Computed values

When the reaction AlCpI2* → AlI2* + (Cp)* on Al-terminated D023-ZrAl3(110) is calculated with harmonic transition-state theory on optB88-vdW//rev-vdW-DF2 (remark: the same calculation in rev-vdW-DF2 missed its lab check on barriers), the log10(kf/s⁻¹) at 200 °C is 8.5, the log10(kf/s⁻¹) at 300 °C is 9.2, the log10(kf/s⁻¹) at 400 °C is 9.6, the log10 of the reverse rate constant in s⁻¹ at 300 °C, per site at unit coverages is 7.8 and the log10 of the reactive uptake coefficient per gas-surface collision at T = 300 °C is 0.0.

When the reaction Pt(MeCp)(CH3)3* → Pt(cyclo[C(CH2)CHCHCHCH])(CH3)3* + H* on Pt(111) is calculated with harmonic transition-state theory on r2SCAN+rVV10//rev-vdW-DF2 (remark: the same calculation in rev-vdW-DF2 missed its lab check on barriers), the log10(kf/s⁻¹) at 200 °C is 5.5, the log10(kf/s⁻¹) at 300 °C is 6.9, the log10(kf/s⁻¹) at 400 °C is 7.9 and the log10 of the reactive uptake coefficient per gas-surface collision at T = 300 °C is 0.0.

We ran harmonic transition-state theory on r2SCAN+rVV10//rev-vdW-DF2 on the loss of one H atom from adsorbed CH3OH to the Ru(0001) surface, leaving CH2OH* and H*, at a C2H5 precoverage of 5.9 per nm² (1.02 nm² cell) (remark: the same calculation in rev-vdW-DF2 missed its lab check on clean surfaces' barriers; the barrier may be too high, as the path starts above the reactants' lowest state) and found that its log10(kf/s⁻¹) at 200 °C is 0.8, its log10(kf/s⁻¹) at 300 °C is 2.7, its log10(kf/s⁻¹) at 400 °C is 4.0, its log10 of the reverse rate constant in s⁻¹ at 300 °C, per site at unit coverages is 4.9 and its log10 of the reactive sticking probability at 300 °C, assuming no blocking by the layer is -9.6.

When the reaction CH3OH* → CH3O* + H* on Rh(100) is calculated with harmonic transition-state theory on r2SCAN+rVV10//rev-vdW-DF2 (remark: the same calculation in rev-vdW-DF2 missed its lab check on barriers), the log10(kf/s⁻¹) at 200 °C is 9.4, the log10(kf/s⁻¹) at 300 °C is 9.9, the log10(kf/s⁻¹) at 400 °C is 10.3, the log10 of the reverse rate constant in s⁻¹ at 300 °C, per site at unit coverages is 5.2 and the log10 of the reactive uptake coefficient per gas-surface collision at T = 300 °C is 0.0.

When the surface step Al(CH3)3(ads) → Al(CH3)2(ads) + CH3(ads) on Al/Sc-terminated Al3Sc(111) with a preadsorbed N(CH3)2 coverage of 4.3 nm⁻² (1.16 nm² cell) is calculated with harmonic transition-state theory on r2SCAN+rVV10//rev-vdW-DF2 (remark: the same calculation in rev-vdW-DF2 missed its lab check on clean surfaces' barriers; the surface itself rearranges; the saddle has no imaginary mode on a rigid slab; the layer rearranges into a higher form than its reference, and a lower one may exist; the barrier may be too low, as DFT didn't follow the whole path), the log10(kf/s⁻¹) at 200 °C is -0.8, the log10(kf/s⁻¹) at 300 °C is 1.4 and the log10(kf/s⁻¹) at 400 °C is 3.0.

When the reaction Al(C2H5)(hfac)* → Al(C2H5)* + hfac* on Al/Cu-terminated θ-CuAl2(101) (hfac: hexafluoroacetylacetonate) is calculated with harmonic transition-state theory on rev-vdW-DF2 (remark: this method missed its lab check on barriers; the surface itself rearranges), the log10(kf/s⁻¹) at 200 °C is -0.8, the log10(kf/s⁻¹) at 300 °C is 1.7, the log10(kf/s⁻¹) at 400 °C is 3.5 and the log10 of the reverse rate constant in s⁻¹ at 300 °C, per site at unit coverages is 9.3.

When Hf(NH3)Br2* → Hf(NH3)Br* + Br* on Hf/N-terminated HfN(100) is calculated with harmonic transition-state theory on optB88-vdW//rev-vdW-DF2 (remark: the same calculation in rev-vdW-DF2 missed its lab check on barriers), the log10(kf/s⁻¹) at 200 °C is 5.6, the log10(kf/s⁻¹) at 300 °C is 6.8 and the log10(kf/s⁻¹) at 400 °C is 7.7.

When Ti(CH2)Cl3* dissociation into TiCl3* and CH2* on the Si/Ti-terminated Ti5Si3(0001) surface is calculated with harmonic transition-state theory on r2SCAN+rVV10//rev-vdW-DF2 (remark: the same calculation in rev-vdW-DF2 missed its lab check on barriers; run without spin, with rev-vdW-DF2's change with spin added; the program warned about an electronic state), the log10(kf/s⁻¹) at 200 °C is 11.5, the log10(kf/s⁻¹) at 300 °C is 11.9, the log10(kf/s⁻¹) at 400 °C is 12.1 and the log10 of the reverse rate constant in s⁻¹ at 300 °C, per site at unit coverages is -1.3.

We ran harmonic transition-state theory on RPBE//rev-vdW-DF2 on SiH3CH3* → SiH2CH3* + H* on a RuSi(110) slab (CsCl type, Ru/Si-terminated) with a preadsorbed Si coverage of 14.4 nm⁻² (0.97 nm² cell) (remark: the reactant is unbound in this method, so this means little) and found that its log10(kf/s⁻¹) at 200 °C is 1.5, its log10(kf/s⁻¹) at 300 °C is 3.2 and its log10(kf/s⁻¹) at 400 °C is 4.4.

We ran harmonic transition-state theory on optB88-vdW//rev-vdW-DF2 on the conversion of Al(CH3CH(CH2)CH3)2* and RuCl4* into Al(CH3CH(CH2)CH3)2Cl* and RuCl3* on aluminum/ruthenium-terminated RuAl(110) (remark: the same calculation in rev-vdW-DF2 missed its lab check on barriers) and found that its log10 of the site-normalized forward rate constant in s⁻¹ at unit coverages, 200 °C is 3.7, its log10 of the site-normalized forward rate constant in s⁻¹ at unit coverages, 300 °C is 5.2, its log10 of the site-normalized forward rate constant in s⁻¹ at unit coverages, 400 °C is 6.3 and its log10 of the reverse rate constant in s⁻¹ at 300 °C, per site at unit coverages is 6.6.

We ran harmonic transition-state theory on rev-vdW-DF2 on the reaction MoCp(CO)2(NO)* → MoCp(CO)2* + NO* on Mo(110) precovered with 6.8 O per nm² (1.75 nm² cell) (remark: this method missed its lab check on clean surfaces' barriers; an adsorbed state may be short-lived; only an estimate, as no saddle converged; may be too fast, as any rise to the separated fragments isn't counted) and found that its log10(kf/s⁻¹) at 200 °C is 2.4, its log10(kf/s⁻¹) at 300 °C is 4.3 and its log10(kf/s⁻¹) at 400 °C is 5.6.

We ran harmonic transition-state theory on optB88-vdW//rev-vdW-DF2 on the reaction SiH3N(CH3)2* → SiH2N(CH3)2* + H* on Co/Si-terminated CoSi(100) precovered with 3.4 CO per nm² (1.17 nm² cell) (remark: the same calculation in rev-vdW-DF2 missed its lab check on clean surfaces' barriers; an adsorbed state may be short-lived; it may split as it lands; may be too fast, as any rise to the separated fragments isn't counted) and found that its log10(kf/s⁻¹) at 200 °C is 12.3, its log10(kf/s⁻¹) at 300 °C is 12.5 and its log10(kf/s⁻¹) at 400 °C is 12.6.

When Ir(CH2CHCH2)(CO)3(a) → Ir(CH2CHCH)(CO)3(a) + H(a) on the Ir(211) surface with a preadsorbed hydrogen density of 5.5 atoms/nm² (1.82 nm² cell) is calculated with harmonic transition-state theory on RPBE//rev-vdW-DF2 (remark: an adsorbed state may be short-lived; it may split as it lands; may be too fast, as any rise to the separated fragments isn't counted), the log10(kf/s⁻¹) at 200 °C is 6.0, the log10(kf/s⁻¹) at 300 °C is 7.2 and the log10(kf/s⁻¹) at 400 °C is 8.0.

We ran harmonic transition-state theory on rev-vdW-DF2 on Al(N(CH3)2)F2* → AlF2* + N(CH3)2* on the Al-terminated NiAl(100) surface (remark: this method missed its lab check on barriers) and found that its log10(kf/s⁻¹) at 200 °C is 5.1, its log10(kf/s⁻¹) at 300 °C is 6.6, its log10(kf/s⁻¹) at 400 °C is 7.7, its log10 of the reverse rate constant in s⁻¹ at 300 °C, per site at unit coverages is 8.4 and its log10 of the reactive uptake coefficient per gas-surface collision at T = 300 °C is 0.0.

We ran harmonic transition-state theory on r2SCAN+rVV10//rev-vdW-DF2 on the reaction Ni(iPr-dad)2* → Ni(iPr-dad)* + iPr-dad* on Ni/Si-terminated NiSi(111) precovered with 3.9 I per nm² (1.54 nm² cell, iPr-dad: 1,4-diisopropyl-1,4-diazabutadiene) (remark: the same calculation in rev-vdW-DF2 missed its lab check on clean surfaces' barriers; a lower path may have been missed; may be too fast, as any rise to the separated fragments isn't counted) and found that its log10(kf/s⁻¹) at 200 °C is 6.1, its log10(kf/s⁻¹) at 300 °C is 7.3 and its log10(kf/s⁻¹) at 400 °C is 8.0.

We ran harmonic transition-state theory on r2SCAN+rVV10//rev-vdW-DF2 on the reaction Ti(CH3)2(Cp)* → Ti(CH3)2* + (Cp)* on Si/Ti-terminated C54-TiSi2(131) (axes a < b < c) (remark: the same calculation in rev-vdW-DF2 missed its lab check on barriers; a much lower path may exist; DFT didn't follow the whole path) and found that its log10(kf/s⁻¹) at 200 °C is -0.5, its log10(kf/s⁻¹) at 300 °C is 2.0, its log10(kf/s⁻¹) at 400 °C is 3.7 and its log10 of the reverse rate constant in s⁻¹ at 300 °C, per site at unit coverages is -2.8.

We ran harmonic transition-state theory on RPBE//rev-vdW-DF2 on Al(dmap)I2* → AlI2* + dmap* on Ni2Al3(10-11) terminated by Al (dmap: 1-dimethylamino-2-propoxide) (remark: the barrier may be far too high, as the path may not begin at the reactant's lowest pose; DFT didn't follow the whole path; further bonds break past the saddle) and found that its log10(kf/s⁻¹) at 200 °C is 8.7, its log10(kf/s⁻¹) at 300 °C is 9.6, its log10(kf/s⁻¹) at 400 °C is 10.2, its log10 of the reverse rate constant in s⁻¹ at 300 °C, per site at unit coverages is 3.5 and its log10 of the reactive uptake coefficient per gas-surface collision at T = 300 °C is -5.2.

When Cl loss from Si2Cl6* to give SiCl2SiCl3* and Cl* on the Si-terminated (111) facet of NiSi2 already carrying 15.6 Ni adatoms per nm² (1.15 nm² cell) is calculated with harmonic transition-state theory on optB88-vdW//rev-vdW-DF2 (remark: the same calculation in rev-vdW-DF2 missed its lab check on clean surfaces' barriers; the saddle is mainly another motion than the bond's breaking; may be too fast, as any rise to the separated fragments isn't counted), the log10(kf/s⁻¹) at 200 °C is 10.1, the log10(kf/s⁻¹) at 300 °C is 10.5, the log10(kf/s⁻¹) at 400 °C is 10.7 and the log10 of the reactive uptake coefficient per gas-surface collision at T = 300 °C is 0.0.

We ran harmonic transition-state theory on r2SCAN+rVV10//rev-vdW-DF2 on SiH3Cl(ads) → SiH2Cl(ads) + H(ads) on Si-terminated IrSi(011), axes b < a < c, at an Cl precoverage of 8.9 nm⁻² (1.57 nm² cell) (remark: the same calculation in rev-vdW-DF2 missed its lab check on clean surfaces' barriers; the saddle has no imaginary mode on a rigid slab; DFT didn't follow the whole path) and found that its log10(kf/s⁻¹) at 200 °C is 4.7, its log10(kf/s⁻¹) at 300 °C is 5.7 and its log10(kf/s⁻¹) at 400 °C is 6.5.

When the reaction MoP(PF3)3* → MoP(PF3)2* + PF3* on Mo/N-terminated β-Mo2N(001) is calculated with harmonic transition-state theory on rev-vdW-DF2 (remark: this method missed its lab check on barriers; the program warned about an electronic state; only an estimate, as no saddle converged), the log10(kf/s⁻¹) at 200 °C is 10.5, the log10(kf/s⁻¹) at 300 °C is 11.0, the log10(kf/s⁻¹) at 400 °C is 11.3 and the log10 of the reverse rate constant in s⁻¹ at 300 °C, per site at unit coverages is 13.1.

We ran harmonic transition-state theory on r2SCAN+rVV10//rev-vdW-DF2 on the reaction SiCl2I2* → SiClI2* + Cl* on Si-terminated HfSi(210) (axes b < c < a) (remark: the same calculation in rev-vdW-DF2 missed its lab check on barriers; a pose with a barely broken bond is lower; it probably has a faster way to split) and found that its log10(kf/s⁻¹) at 200 °C is 10.4, its log10(kf/s⁻¹) at 300 °C is 10.9 and its log10(kf/s⁻¹) at 400 °C is 11.2.

We ran harmonic transition-state theory on r2SCAN+rVV10//rev-vdW-DF2 on the reaction SiCl* + H* → HCl* + Si* on Ni-terminated δ-Ni2Si(100) (axes b < a < c) precovered with 15.3 Si per nm² (1.05 nm² cell) (remark: the same calculation in rev-vdW-DF2 missed its lab check on clean surfaces' barriers; the surface itself rearranges; the barrier may be too high, as the path starts above the reactants' lowest state) and found that its log10 of the site-normalized forward rate constant in s⁻¹ at unit coverages, 200 °C is -6.5, its log10 of the site-normalized forward rate constant in s⁻¹ at unit coverages, 300 °C is -3.0 and its log10 of the site-normalized forward rate constant in s⁻¹ at unit coverages, 400 °C is -0.5.

We ran harmonic transition-state theory on optB88-vdW//rev-vdW-DF2 on F loss from MoF6* to give MoF5* and F* on the Si-terminated (110) facet of Mo3Si already carrying 5.2 I adatoms per nm² (1.35 nm² cell) (remark: the same calculation in rev-vdW-DF2 missed its lab check on clean surfaces' barriers; may be too fast, as any rise to the separated fragments isn't counted) and found that its log10(kf/s⁻¹) at 200 °C is 7.9, its log10(kf/s⁻¹) at 300 °C is 8.7 and its log10(kf/s⁻¹) at 400 °C is 9.3.

We ran harmonic transition-state theory on rev-vdW-DF2 on Al(CH3)2ClI* → Al(CH3)ClI* + CH3* on the Al/Cu-terminated η2-CuAl(001) surface, indexed with b < c < a (remark: this method missed its lab check on barriers) and found that its log10(kf/s⁻¹) at 200 °C is 2.4, its log10(kf/s⁻¹) at 300 °C is 4.1, its log10(kf/s⁻¹) at 400 °C is 5.2 and its log10 of the reverse rate constant in s⁻¹ at 300 °C, per site at unit coverages is -0.8.